Task: estimate the TASK result for the (010) surface of ordered Hg0.5Zn0.5S (Pmc21, No. 26) (20.7 Å film).
Answer: VBM depth below vacuum 5.94 eV

Q: What does r²SCAN+D3(BJ)-ATM give for a 2D sheet of ordered MoS1.5Se0.5 (Pmc21, No. 26) (1 layer) (remark: doubtful)?
A: The VBM depth below vacuum is 6.18 eV.

Task: estimate the LDA result for the (11-20) surface of ordered Ga0.2Al0.8P0.4As0.6 (R3m, No. 160) (5.9 Å film).
Answer: VBM depth below vacuum 5.60 eV

Task: estimate the HSE06 result for the (11-20) surface of MgCu2Se2 (R-3m) (11.7 Å film).
Answer: VBM depth below vacuum 5.52 eV

Q: What does HISS give for the (010) surface of Bi3AsS3 (P21/m) (10.3 Å film)?
A: The VBM depth below vacuum is 5.05 eV.

Task: estimate the PBEsol result for the (11-20) surface of ScTlGeCl6 (P312) (10.0 Å film).
Answer: VBM depth below vacuum 6.59 eV

Task: estimate the PBEsol result for the (010) surface of Ga4AlP3Sb2 (Cm) (6.1 Å film).
Answer: VBM depth below vacuum 5.08 eV

Task: estimate the HSE06+D3 result for a 2D sheet of Sb2S3 (P21/c, No. 14) (1 layer).
Answer: VBM depth below vacuum 6.17 eV

Task: estimate the r²SCAN result for the (10-10) surface of CoAlF6 (R-3, No. 148) (4.3 Å film) (remark: doubtful: the cells may differ in a second way, such as a distortion that only some of them made, so their differences needn't come from the stated change).
Answer: VBM depth below vacuum 9.38 eV

Q: What does PBEsol give for the (010) surface of Ga5AlN3Sb3 (Cm, No. 8) (11.1 Å film)?
A: The VBM depth below vacuum is 4.73 eV.

Task: estimate the r²SCAN result for the (100) surface of KAu3Sn3 (Pmmn, No. 59) (4.7 Å film).
Answer: VBM depth below vacuum 3.46 eV

Task: estimate the r²SCAN+D3(BJ) result for a 2D sheet of HfTe5 (Cm, No. 8) (2 layers) (remark: doubtful).
Answer: VBM depth below vacuum 4.80 eV

Task: estimate the HSE06+D3(BJ) result for a 2D sheet of PdSnSe4 (P2/m, No. 10) (1 layer).
Answer: VBM depth below vacuum 6.20 eV

Task: estimate the HSE06+D3(BJ) result for a 2D sheet of ordered W0.75Mo0.25S2 (Pm, No. 6) (2 layers) (remark: doubtful).
Answer: VBM depth below vacuum 5.78 eV

Q: What does r²SCAN give for the (11-20) surface of KICl2 (P63/mmc, No. 194) (10.0 Å film)?
A: The VBM depth below vacuum is 6.17 eV.

Q: What does PBEsol give for the (11-20) surface of InBiTe2 (R3m, No. 160) (6.6 Å film)?
A: The VBM depth below vacuum is 4.28 eV.